Formula	Case	Theory	Remark	O K-edge σ_abs at peak 1 of 2 [Mb]	Oxygen K-edge photoabsorption cross section at peak 2 of 2 [Mb]
amorphous In-Ga oxide (In:Ga = 1:5)	O atom (neighbours Ga at 1.84 Å (which has 4 O), Ga at 1.85 Å (4 O), Ga at 1.97 Å (5 O)), defect-free, quenched sample 1, 1 eV broadening, energy scale calibrated to ZnO's measured peak	LAK with a full core hole on r2SCAN geometries	not checked against measurements; a learned potential made the glass	1.29	0.67
amorphous InGaZnO4 of low density (5.53 g/cm³)	O atom (neighbours Ga at 1.80 Å (which has 4 O), Ga at 1.83 Å (4 O), In at 2.17 Å (6 O)), defect-free, quenched sample 7, 1 eV broadening, energy scale calibrated to ZnO's measured peak	r2SCAN with half a core hole	not checked against measurements; a learned potential made the glass	1.27	1.14